Computed values

1. AgAlGeO4 in I-4: r2SCAN theoretical smallest direct gap 1.323 eV
2. C4H12F4O2Se2Sn2 in P-1: TM theoretical smallest direct gap 3.989 eV
3. Cu₄MgTi in F-43m, no. 216: PET-OMAD-S (machine-learned potential) (remark: without LO-TO splitting) highest zone-center phonon frequency 345 cm⁻¹
4. Ti3Cr2 in R-3m: PBEsol volume 14 Å³ per atom